Simulation summary

When Ba3SeTe2 [P-6m2] (on the lattice of Pb3SeTe2) is calculated with MACE-MPA-0 (machine-learned potential), the bulk modulus B is 71 GPa.
We ran PBEsol on InAlO3 [R3c] (-1% uniaxial strain along [1-100]) and found that its average strain perpendicular to the loading direction is 0.310 %.
We ran PET-MAD-S 1.6 (machine-learned potential) on Sr2MgGe2O7 melilite (+1% [001] uniaxial strain) and found that its atomic volume is 14.9 A^3/atom.
We ran r²SCAN+D3(BJ) on ScCl [R-3m, No. 166] and found that its atomic volume is 23.2 A^3/atom.
We ran PW91 on TiNbGe2 [Cmmm, No. 65] and found that its density of states N(E) averaged over approximately EF ± 0.2 eV is 0.525 states/eV per atom and its ⟨vF⟩ is 4.119 10⁵ m/s.
When RuRhAl2 [Fm-3m, No. 225] is calculated with PBEsol, the elastic stiffness constant C44 is 126.5 GPa, the Drude ħω_p (rms average over x, y and z) is 6.318 eV, the ρ0λ averaged over transport directions is 10.78 10⁻¹⁶ Ω m², the Poisson's ratio νH in the Hill approximation is 0.256, the longitudinal sound velocity vl (polycrystalline) is 6.894 km/s and the shear sound speed (polycrystalline) is 3.947 km/s.
We ran RPBE on SnSiC2 [P3m1] (+2.4% biaxial strain in the (0001) plane) and found that its directionally averaged hole effective mass (harmonic mean) is 0.425 m_e.
We ran LDA on ZrSnS2Se2 [Cm, No. 8] (-1.2% (100) biaxial strain) and found that its atomic volume is 22.8 A^3/atom.